DFT results

HSE06 hybrid DFT run on Sc2Nb2Fe2SiGe3 (space group Cm), -1.5% biaxial strain in the (100) plane finished: theoretical band gap = 0.00 eV
HSE06 hybrid DFT run on chalcopyrite CuGaSe₂, biaxially strained by -1.6% in the (110) plane finished: theoretical band gap = 1.50 eV; vs experiment: unstrained CuGaSe2 (I-42d): band gap 1.68 eV (bulk)